formula & space group & theory & result \\
\hline
CaAu2Ga5 & Immm & r²SCAN & ⟨V_Bader⟩(Ca) 14.6 Å^3; ⟨V_Bader⟩(Au) 25.7 Å^3; ⟨V_Bader⟩(Ga) 17.4 Å^3 \\
Mn1 O4 Sr2 & P21/c & r²SCAN+U & ⟨V_Bader⟩(Sr) 16.7 Å^3; ⟨V_Bader⟩(Mn) 8.6 Å^3; ⟨V_Bader⟩(O) 15.4 Å^3 \\
Am2 Mn2 O7 & Fd-3m & r²SCAN+U & ⟨V_Bader⟩(Mn) 7.5 Å^3; ⟨V_Bader⟩(Am) 15.9 Å^3; ⟨V_Bader⟩(O) 11.9 Å^3 \\
Na1 O5 S3 U3 & P-62m & r²SCAN & ⟨V_Bader⟩(Na) 8.4 Å^3; ⟨V_Bader⟩(U) 16.1 Å^3; ⟨V_Bader⟩(O) 15.4 Å^3; ⟨V_Bader⟩(S) 25.8 Å^3 \\
MgF2 & Pa-3 & r²SCAN & ⟨V_Bader⟩(Mg) 4.6 Å^3; ⟨V_Bader⟩(F) 12.7 Å^3 \\
Al9 Pt2 Y3 & Immm & r²SCAN & ⟨V_Bader⟩(Y) 16.0 Å^3; ⟨V_Bader⟩(Pt) 36.8 Å^3; ⟨V_Bader⟩(Al) 15.5 Å^3 \\
As1 Cu1 Sn1 & P3m1 & r²SCAN & ⟨V_Bader⟩(Cu) 14.9 Å^3; ⟨V_Bader⟩(Sn) 24.6 Å^3; ⟨V_Bader⟩(As) 23.5 Å^3 \\
ZrNiAl-type ErAgSn & - & r²SCAN & ⟨V_Bader⟩(Er) 17.7 Å^3; ⟨V_Bader⟩(Ag) 22.4 Å^3; ⟨V_Bader⟩(Sn) 28.8 Å^3 \\
Co1 Zr2 & Cmcm & r²SCAN & ⟨V_Bader⟩(Zr) 17.4 Å^3; ⟨V_Bader⟩(Co) 21.8 Å^3 \\
Au2 Ba2 Ge1 & C2/m & r²SCAN & ⟨V_Bader⟩(Ba) 28.9 Å^3; ⟨V_Bader⟩(Au) 34.2 Å^3; ⟨V_Bader⟩(Ge) 28.1 Å^3 \\
LaMgGe2 & Pnma & r²SCAN & ⟨V_Bader⟩(La) 24.0 Å^3; ⟨V_Bader⟩(Mg) 7.4 Å^3; ⟨V_Bader⟩(Ge) 30.1 Å^3 \\
B2 Br8 Na1 Rb1 & R-3 & r²SCAN+rVV10 & ⟨V_Bader⟩(Rb) 28.2 Å^3; ⟨V_Bader⟩(Na) 10.0 Å^3; ⟨V_Bader⟩(B) 4.5 Å^3; ⟨V_Bader⟩(Br) 36.2 Å^3 \\
KAcSnSe3 & P21/m & r²SCAN+rVV10 & ⟨V_Bader⟩(K) 22.9 Å^3; ⟨V_Bader⟩(Ac) 26.2 Å^3; ⟨V_Bader⟩(Sn) 26.5 Å^3; ⟨V_Bader⟩(Se) 41.9 Å^3 \\
Nb2 O6 Sr1 & P-31m & r²SCAN & ⟨V_Bader⟩(Sr) 17.8 Å^3; ⟨V_Bader⟩(Nb) 8.9 Å^3; ⟨V_Bader⟩(O) 15.7 Å^3 \\
Mn2Pt5Zn & Pbam & r²SCAN & ⟨V_Bader⟩(Mn) 9.8 Å^3; ⟨V_Bader⟩(Pt) 17.6 Å^3; ⟨V_Bader⟩(Zn) 10.4 Å^3 \\
La3YO & Pm-3m & r²SCAN+rVV10 & ⟨V_Bader⟩(La) 31.7 Å^3; ⟨V_Bader⟩(Y) 29.8 Å^3; ⟨V_Bader⟩(O) 12.9 Å^3 \\